{"compound": "Ge2LaNi2Ti", "space_group": "P-3m1", "system": "under biaxial strain of +3% in the (0001) plane", "method": "DFT (r2SCAN)", "DOS within ~0.2 eV of EF [states/eV per atom]": 0.658, "energy relative to the unstrained structure [meV per atom]": 25.39, "average in-plane normal stress (+ tensile, − compressive) [GPa]": 7.511}
{"compound": "Nb3Te2", "space_group": "I4/mmm", "method": "r2SCAN+rVV10", "DOS within ~0.2 eV of EF [states/eV per atom]": 0.459}
{"compound": "Mo2NbSi2V3", "space_group": "Pmm2", "method": "DFT (r2SCAN)", "DOS within ~0.2 eV of EF [states/eV per atom]": 0.617}
{"compound": "NiPtSi4Zr2", "space_group": "Pm", "system": "under biaxial strain of +1.5% in the (100) plane", "method": "TPSS", "DOS within ~0.2 eV of EF [states/eV per atom]": 0.539}
{"compound": "C54 Si2Ti", "system": "strained +1.5% in shear between [100] and [001]", "method": "MS-B86bl", "DOS within ~0.2 eV of EF [states/eV per atom]": 0.355, "energy relative to the unstrained structure [meV per atom]": 1.074, "shearing stress (τ) [GPa]": 1.654}
{"compound": "Ga2IrLa", "space_group": "Cmcm", "method": "DFT (r2SCAN)", "DOS within ~0.2 eV of EF [states/eV per atom]": 0.602}
{"compound": "Mn4SiV3", "space_group": "R-3m", "system": "uniaxially strained by +2% along [1-100]", "method": "MVS", "remark": "doubtful", "DOS within ~0.2 eV of EF [states/eV per atom]": 0.564, "spin polarisation in the vicinity of the Fermi level [%]": 26.27, "maximum spin magnetic moment on a single atom [μ_B]": 2.345}
{"compound": "Cu3NbV2", "space_group": "P4/mmm", "method": "HSEsol", "DOS within ~0.2 eV of EF [states/eV per atom]": 0.707, "G_VRH [GPa]": 59.17, "E_Hill [GPa]": 160.3, "elastic stiffness coefficient c11 [GPa]": 299.6, "elastic stiffness coefficient c12 [GPa]": 113.8, "elastic stiffness coefficient c13 [GPa]": 143.4}
{"compound": "Ti5Mo4Co", "space_group": "P4/mmm", "method": "DFT (r2SCAN)", "DOS within ~0.2 eV of EF [states/eV per atom]": 1.274, "maximum spin magnetic moment on a single atom [μ_B]": 1.277, "spin polarisation in the vicinity of the Fermi level [%]": 0.32}
{"compound": "LaNiRhSn2", "space_group": "P4/nmm", "method": "DFT (r2SCAN)", "DOS within ~0.2 eV of EF [states/eV per atom]": 0.481}
{"compound": "CoHfIrZr", "space_group": "F-43m", "method": "r2SCAN+rVV10", "remark": "not the ground state", "DOS within ~0.2 eV of EF [states/eV per atom]": 0.476, "mean carrier speed at the Fermi energy [10⁵ m/s]": 4.298, "spin polarisation in the vicinity of the Fermi level [%]": 49.03, "maximum spin magnetic moment on a single atom [μ_B]": 1.682}
{"compound": "Al2GaLuO6", "space_group": "P4/mmm", "method": "rev-vdW-DF2", "DOS within ~0.2 eV of EF [states/eV per atom]": 0.371}
{"compound": "Ni2PtSi", "space_group": "Pmma", "method": "DFT (PBEsol)", "remark": "doubtful: the cell's symmetry or starting geometry may have kept it from a lower structure", "DOS within ~0.2 eV of EF [states/eV per atom]": 0.621}
{"compound": "ZrCu4Cd", "space_group": "F-43m", "method": "DFT (r2SCAN)", "DOS within ~0.2 eV of EF [states/eV per atom]": 0.207, "G_VRH [GPa]": 68.36, "E_Hill [GPa]": 176.7, "elastic stiffness coefficient c11 [GPa]": 215.3, "elastic stiffness coefficient c12 [GPa]": 105.5, "elastic stiffness coefficient c44 [GPa]": 79.14}
{"compound": "CuGe2LuNi", "space_group": "I-4m2", "method": "DFT (r2SCAN)", "DOS within ~0.2 eV of EF [states/eV per atom]": 0.357}
{"compound": "ordered MnSe0.5Te0.5", "space_group": "Pmmn", "method": "DFT (PBEsol)", "remark": "not the ground state", "DOS within ~0.2 eV of EF [states/eV per atom]": 0.677, "spin polarisation in the vicinity of the Fermi level [%]": -31.28, "maximum spin magnetic moment on a single atom [μ_B]": 3.839}
{"compound": "CoRu2", "space_group": "Cmcm", "system": "cell parameters taken from CoNi2", "method": "HSE03", "DOS within ~0.2 eV of EF [states/eV per atom]": 0.724}
{"compound": "Al2Hf2Ni3Pd", "space_group": "P3m1", "system": "uniaxially strained by -1.5% along [11-20]", "method": "DFT (r2SCAN)", "DOS within ~0.2 eV of EF [states/eV per atom]": 0.553, "energy relative to the unstrained structure [meV per atom]": 1.872, "uniaxial normal stress (compression negative) [GPa]": -2.699}
{"compound": "antiperovskite AlCLu3", "space_group": "Pm-3m", "method": "WC", "DOS within ~0.2 eV of EF [states/eV per atom]": 0.206}
{"compound": "Ba2Pt4Si3Ta", "space_group": "P-4m2", "method": "hybrid DFT (HSE06)", "DOS within ~0.2 eV of EF [states/eV per atom]": 0.452}
{"compound": "Ge2Mn3Sn", "space_group": "P6/mmm", "method": "hybrid DFT (HSE06)", "DOS within ~0.2 eV of EF [states/eV per atom]": 0.413, "spin polarisation in the vicinity of the Fermi level [%]": -17.91, "maximum spin magnetic moment on a single atom [μ_B]": 3.181}
{"compound": "Cu5PdSn2", "space_group": "Pmm2", "method": "TPSS", "DOS within ~0.2 eV of EF [states/eV per atom]": 0.305}
{"compound": "Ag4AlSb2Sn", "space_group": "P-4m2", "system": "cell parameters taken from Ag4InSnSb2", "method": "DFT (r2SCAN)", "DOS within ~0.2 eV of EF [states/eV per atom]": 0.285}
{"compound": "IrNi5", "space_group": "C2/m", "method": "MS-PBEl", "DOS within ~0.2 eV of EF [states/eV per atom]": 1.234, "spin polarisation in the vicinity of the Fermi level [%]": -47.97, "maximum spin magnetic moment on a single atom [μ_B]": 0.825}
{"compound": "Al2FeRh3", "space_group": "P4/mmm", "system": "under biaxial strain of -2.4% in the (001) plane", "method": "rSCAN", "DOS within ~0.2 eV of EF [states/eV per atom]": 0.357, "spin polarisation in the vicinity of the Fermi level [%]": -31.34, "maximum spin magnetic moment on a single atom [μ_B]": 3.498}
{"compound": "Co2Fe5Ni", "space_group": "Cmm2", "method": "DFT (PBEsol)", "DOS within ~0.2 eV of EF [states/eV per atom]": 1.154, "spin polarisation in the vicinity of the Fermi level [%]": -33.20, "maximum spin magnetic moment on a single atom [μ_B]": 2.396}
{"compound": "NbSe4W", "space_group": "Cm", "system": "cell parameters taken from NbWS4", "method": "rev-vdW-DF2", "DOS within ~0.2 eV of EF [states/eV per atom]": 0.528}
{"compound": "CoIr2Nb", "space_group": "P4/mmm", "method": "DFT (r2SCAN)", "DOS within ~0.2 eV of EF [states/eV per atom]": 0.455, "mean carrier speed at the Fermi energy [10⁵ m/s]": 5.117, "relative energy vs. the Cmcm polymorph [meV per atom]": 8.39}
{"compound": "Al3Ru4Ta", "space_group": "P4/mmm", "method": "AM05", "DOS within ~0.2 eV of EF [states/eV per atom]": 0.542}
{"compound": "NbS6Ta2", "space_group": "P-31m", "method": "rev-vdW-DF2", "DOS within ~0.2 eV of EF [states/eV per atom]": 0.522}
{"compound": "B11 AuTi", "space_group": "P4/nmm", "method": "AM05", "DOS within ~0.2 eV of EF [states/eV per atom]": 0.508, "mean carrier speed at the Fermi energy [10⁵ m/s]": 4.037}
{"compound": "FeHfInRh", "space_group": "F-43m", "method": "DFT-LDA", "DOS within ~0.2 eV of EF [states/eV per atom]": 0.211, "mean carrier speed at the Fermi energy [10⁵ m/s]": 2.961}